DFT results

compound & symmetry & system & theory & enthalpy of formation [eV atom⁻¹] \\
\hline
SrMgVF$_6$ & C2/c & - & r2SCAN+U & -3.66 \\
Bi$_2$PN & P1 & - & r2SCAN+rVV10 & -0.11 \\
Zn$_3$Ga$_2$N$_5$ & P$\bar{3}$m1 & no spin & r2SCAN & -0.15 \\
Li4Pt9H27 & P6/mmm & - & r2SCAN & -0.16 \\
Cu2SeO6 & C2/m & - & r2SCAN+rVV10 & -0.59 \\
PtAg & P6$_3$/mmc & - & r2SCAN & -0.07 \\
SrV$_2$O$_5$ & C2/c & - & r2SCAN+U & -2.65 \\
BaCa$_2$O$_3$ & C2/m & - & r2SCAN & -2.99 \\
Ge$_3$O$_5$ & Pmn2$_1$ & - & r2SCAN & -1.65 \\
MgInAlSiAs$_4$ & I$\bar{4}$ & - & HSE06 & -0.43 \\
Ge-III & - & - & HSE06 & 0.17 \\
PbY$_2$ZrO$_6$ & R3 & - & r2SCAN & -3.23 \\
NbS3 & P21/m & - & r2SCAN+rVV10 & -0.94 \\
Co$_2$Sc$_2$Se$_5$ & P$\bar{1}$ & - & r2SCAN+rVV10 & -1.10 \\
La$_2$NiInO$_6$ & Pmc2$_1$ & - & r2SCAN+U & -2.65 \\
Sn5Si & R-3m & - & r2SCAN & 0.28 \\